Pt5Cu3 (R-3m)
functional: DFT-r2SCAN
density: 17.16 g/cm³
mean distance to the nearest neighbour: 2.699 Å
lattice constant a: 5.449 Å
lattice constant c: 13.16 Å
mean distance from the Cu site to its 12 nearest neighbours: 2.712 Å

AgFr2Br6 (Fm-3m, no. 225)
functional: DFT-r2SCAN
density: 5.426 g/cm³
mean distance to the nearest neighbour: 2.880 Å
lattice constant a: 10.81 Å
mean distance from the Br site to its first shell of neighbours: 2.610 Å

Zn3La2Si (Fmmm, no. 69)
functional: DFT-r2SCAN
density: 6.112 g/cm³
mean distance to the nearest neighbour: 2.747 Å
lattice constant a: 8.132 Å
lattice constant b: 8.822 Å
lattice constant c: 15.21 Å
mean distance from the La site to its 14 nearest neighbours: 3.370 Å

Sn2MoSSe5 (P3m1, no. 156)
functional: r²SCAN+rVV10
density: 5.864 g/cm³
mean distance to the nearest neighbour: 2.626 Å
lattice constant a: 3.678 Å
lattice constant c: 18.38 Å
mean distance from the Mo site to its 6 nearest neighbours: 2.552 Å

HfLa2CaO6 (R-3, no. 148)
functional: DFT-HSE06
density: 6.690 g/cm³
mean distance to the nearest neighbour: 2.153 Å
lattice constant a: 5.961 Å
lattice constant c: 14.34 Å
mean distance from the Hf site to its 6 nearest neighbours: 2.075 Å

NiCo (C2/m, no. 12)
functional: DFT-r2SCAN
density: 9.204 g/cm³
mean distance to the nearest neighbour: 2.438 Å
lattice constant a: 9.107 Å
lattice constant b: 2.440 Å
lattice constant c: 4.336 Å
β of the conventional cell: 118.2 °

Sc2PdRh (P4/mmm)
functional: DFT-r2SCAN
density: 7.191 g/cm³
mean distance to the nearest neighbour: 2.813 Å
lattice constant a: 3.238 Å
lattice constant c: 26.36 Å
mean distance from the Rh site to its 14 nearest neighbours: 2.988 Å

rutile-type iridium oxide
functional: DFT-r2SCAN
density: 11.54 g/cm³
mean distance to the nearest neighbour: 1.967 Å
lattice constant a: 4.507 Å
lattice constant c: 3.178 Å
mean distance from the Ir site to its 6 nearest neighbours: 1.991 Å
experiment: density = 11.7 g/cm³ (tetragonal, 298 K), a = 4.499, c = 3.155 Å (rutile)

C26H16Te2 (P2_1/c, no. 14)
functional: HSE06+D3
density: 1.963 g/cm³
mean distance to the nearest neighbour: 1.199 Å
lattice constant a: 7.256 Å
lattice constant b: 9.653 Å
lattice constant c: 14.19 Å
β of the conventional cell: 96.31 °

Zr5S4Se6 (C2/m)
functional: r²SCAN+D3(BJ)
density: 4.790 g/cm³
mean distance to the nearest neighbour: 2.609 Å
lattice constant a: 13.78 Å
lattice constant b: 3.739 Å
lattice constant c: 14.26 Å
β of the conventional cell: 93.20 °

V2Ti3Hf2N7 (R3m)
functional: DFT-r2SCAN
density: 8.432 g/cm³
mean distance to the nearest neighbour: 2.134 Å
lattice constant a: 3.039 Å
lattice constant c: 51.72 Å
mean distance from the V site to its 6 nearest neighbours: 2.107 Å

Cd2Sn2S3Se (Pmm2, no. 25)
functional: DFT-HSE06
density: 4.332 g/cm³
mean distance to the nearest neighbour: 2.645 Å
lattice constant a: 4.303 Å
lattice constant b: 8.906 Å
lattice constant c: 6.375 Å
mean distance from the Sn site to its 4 nearest neighbours: 2.820 Å

Nb2GeSe2 (R-3m, no. 166)
functional: r²SCAN+D3(BJ)
density: 6.725 g/cm³
mean distance to the nearest neighbour: 2.588 Å
lattice constant a: 3.625 Å
lattice constant c: 27.11 Å
mean distance from the Ge site to its 6 nearest neighbours: 2.554 Å

In2Au6Cu (C2/m, no. 12)
functional: DFT-r2SCAN
density: 15.32 g/cm³
mean distance to the nearest neighbour: 2.801 Å
lattice constant a: 9.427 Å
lattice constant b: 4.006 Å
lattice constant c: 8.944 Å
β of the conventional cell: 108.8 °

NiCs2Cl5 (P4/mmm, no. 123)
functional: DFT-r2SCAN
density: 3.202 g/cm³
mean distance to the nearest neighbour: 2.610 Å
lattice constant a: 7.184 Å
lattice constant c: 5.041 Å
mean distance from the Cl site to its first shell of neighbours: 2.331 Å

Ba3Bi2As4 (C2/c)
functional: DFT-PBEsol
density: 6.248 g/cm³
mean distance to the nearest neighbour: 2.903 Å
lattice constant a: 14.36 Å
lattice constant b: 12.34 Å
lattice constant c: 6.781 Å
β of the conventional cell: 92.05 °

Al7GaAs8 (Pmm2, no. 25)
functional: DFT-r2SCAN
density: 3.896 g/cm³
mean distance to the nearest neighbour: 2.457 Å
lattice constant a: 4.016 Å
lattice constant b: 8.032 Å
lattice constant c: 11.34 Å
mean distance from the Ga site to its 4 nearest neighbours: 2.461 Å

InNaGeS4 (I-4, no. 82)
functional: DFT-PBEsol
density: 3.065 g/cm³
mean distance to the nearest neighbour: 2.333 Å
lattice constant a: 6.345 Å
lattice constant c: 9.117 Å
mean distance from the Na site to its 4 nearest neighbours: 2.746 Å

W8Mo (I4/mmm, no. 139)
functional: DFT-r2SCAN
density: 18.13 g/cm³
mean distance to the nearest neighbour: 2.745 Å
lattice constant a: 9.507 Å
lattice constant c: 3.175 Å
mean distance from the Mo site to its 8 nearest neighbours: 2.745 Å

C10H8As3O6Nb (C2, no. 5)
functional: r²SCAN+D3(BJ)
density: 2.373 g/cm³
mean distance to the nearest neighbour: 1.296 Å
lattice constant a: 10.09 Å
lattice constant b: 14.94 Å
lattice constant c: 6.480 Å
β of the conventional cell: 129.1 °

Ni6TiGe6 (P6/mmm, no. 191)
functional: DFT-r2SCAN
density: 8.242 g/cm³
mean distance to the nearest neighbour: 2.439 Å
lattice constant a: 5.029 Å
lattice constant c: 7.688 Å
mean distance from the Ni site to its 10 nearest neighbours: 2.489 Å

CoIrNb2 (R-3m, no. 166)
functional: DFT-PBEsol
density: 11.99 g/cm³
lattice constant a: 4.395 Å
lattice constant c: 21.70 Å
mean distance from the Nb site to its 8 nearest neighbours: 2.698 Å

PtMoS4 (C2/m)
functional: r²SCAN+rVV10
density: 6.164 g/cm³
mean distance to the nearest neighbour: 2.406 Å
lattice constant a: 12.27 Å
lattice constant b: 3.403 Å
lattice constant c: 6.189 Å
β of the conventional cell: 119.1 °

Sn2Ta2NiCo6 (P3m1, no. 156)
functional: DFT-r2SCAN
density: 11.25 g/cm³
mean distance to the nearest neighbour: 2.440 Å
lattice constant a: 4.128 Å
lattice constant c: 10.12 Å
mean distance from the Sn site to its first shell of neighbours: 2.652 Å